Calculated properties

The (100) facet of rhodium germanide (RhGe) (#62) (11.4 Å film) was studied in DFT-PBEsol (remark: doubtful: it includes the strain energy of another functional's geometry), where its γ_surf equals 2.3 J/m^2.

Within DFT-PBEsol, the (11-20) surface of ZrSiC2 (P3m1) (6.6 Å film) (remark: doubtful: the cells may differ in a second way, such as a distortion that only some of them made, so their differences needn't come from the stated change) is found to have a γ_surf of 1.4 J/m^2.